Calculated properties

1. clean Si(001)-2×1 with −3.0% in-plane biaxial strain, reaction BH3(g) → BH2* + H* (dissociative adsorption) at the two atoms of one dimer (bare Si and bare Si), in-plane supercell area 2.22 nm²: r2SCAN+rVV10 (remark: this method missed its lab check on barriers) activation barrier (from the adsorbed state) 0.08 eV, transition-state energy (relative to the separated reactants) -2.04 eV, reverse barrier 0.04 eV
2. a-SiO₂ (4.1 OH/nm²) bearing O-WF₅* from O-H* + WF₆ → O-WF₅* + HF, reaction WF5* + H2 → WHF4* + HF, in-plane cell area 1.45 nm²: ωB97M-V//r2SCAN+rVV10 (remark: not checked against measurements; one patch of a glass that a learned potential made; the reference surface relaxed to a lower form; the slab has a lower form) activation barrier (from the adsorbed state) 1.74 eV, transition-state energy (relative to the separated reactants) 1.68 eV, reaction energy (from the separated reactants to the adsorbed products) 1.03 eV, reaction energy (from the separated reactants to the separated products) 1.25 eV, reaction energy (from the separated reactants to the separated products, with the surface annealed) 1.11 eV, desorption energy of the gaseous product 0.22 eV
3. 2×1 reconstruction of the Si₀.₅Ge₀.₅ (100) surface terminated with one hydrogen per dimerized atom, reaction Ge-H* + SiH2Cl2 → Ge-Cl* + SiH3Cl, in-plane cell area 1.22 nm²: HSE06-D3(BJ)//r2SCAN+rVV10 (remark: r2SCAN+rVV10 missed its lab check on barriers; one random arrangement of the alloy) activation barrier (from the adsorbed state) 1.35 eV, transition-state energy (relative to the separated reactants) 0.90 eV